First-principles data

compound & case & functional & distance from the Pd atom to its nearest neighbour, Al (charge +1) [Å] & distance from the Pd atom to its nearest neighbour, Al (charge 0) [Å] \\
\hline
luzonite-type Ga$_{0.75}$Al$_{0.25}$As & palladium interstitial ($\mathrm{Pd_{i}}$), ordered alloy & DD-RSH-CAM & 2.54 & 2.44 \\